## BaV3NS4 (P2_1/c, monoclinic)
r2SCAN results
formation energy: -1.47 eV atom⁻¹